Calculated properties

compound & space group & case & theory & E$_{f}$ [eV per atom] \\
\hline
In3GaTeSeS2 & P3m1 & 2 + 2 superlattice & PBE+D3(BJ) & -0.48 \\